{"formula": "SiGe", "sg": "Cm, no. 8", "xc": "LDA", "energy per atom referenced to the I212121 atomic arrangement [meV/atom]": 2.478}